Task: estimate the rev-vdW-DF2 result for PAt3 [R-3, rhombohedral] (in the AsAt3 lattice).
Answer: mean distance to the closest neighbouring atom 2.725 Å and average distance from the P site to its 6 nearest neighbors 2.959 Å

Q: What does PBEsol give for calcium lanthanum indium sulfide (Ca2LaInS4) [Imma, orthorhombic] (ordered, space group Imma, 62% unlike pairs)?
A: The heat of formation is -1.73 eV/atom.